## β-Ga2O3 (C2/m), vacancy of Ga next to interstitial H, charge -1, spin 1/2, on the Ga site with 4 O at a mean 1.84 Å, about Cs symmetry, nucleus: Ga with 6 O at 1.92 to 2.09 Å, 1.98 Å from the atom with the most spin, mean of 2 alike
r2SCAN on HSE06 geometries results
nuclear quadrupole coupling constant (NQCC) of gallium-69: 10.9 MHz
integrated spin magnetization in the atom's Voronoi volume: -0.008 electrons

## alpha-GaN, gallium–nitrogen divacancy, charge -1, spin 1/2, about C1 symmetry, nucleus: Ga with 4 N at 1.93 to 1.95 Å, 1.93 Å from the atom with the most spin
DFT-HSE06 results
nuclear quadrupole coupling constant (NQCC) of gallium-69: -9.94 MHz
EFG asymmetry (Vxx − Vyy)/Vzz: 0.81
integrated spin magnetization in the atom's Voronoi volume: -0.002 electrons
Ns↑ − Ns↓ in the atom's PAW sphere: -0.005 electrons
net p-electron spin within the atom's projector augmented-wave sphere: -0.011 electrons
Nd↑ − Nd↓ in the atom's PAW sphere: 0.010 electrons